compound & symmetry & theory & volume per atom [Å³/atom] \\
\hline
In4AlN2As3 & R3m & DFT-PBEsol & 21 \\